Compound & Symmetry & System & Theory & Remark & Shortest distance from C to the nearest C [Å] & Shortest distance from C to the nearest Ni [Å] & Shortest distance from C to the nearest Al [Å] & Shortest distance from Ni to the nearest Ni [Å] & Shortest distance from Ni to the nearest Al [Å] & Shortest distance from Al to the nearest Al [Å] \\
\hline
Ni2Al3 & P-3m1 & randomly placed C atoms on Ni sites, 6.0 per 100 lattice sites, or 15% of the Ni sites & DFT (PBEsol) & many defects may have changed form on relaxing; a cell changed shape, which a film might not allow & 3.06 & 2.06 & 1.95 & 2.55 & 2.29 & 2.55 \\
amorphous-phase Ni$_{30}$Al$_{45}$C$_{25}$ & - & amorphized by a melt-quench cycle & DFT (PBEsol) & some light atoms bonded to each other; not fully relaxed; a learned potential made the glass & 1.30 & 1.77 & 1.89 & 2.39 & 2.29 & 2.50 \\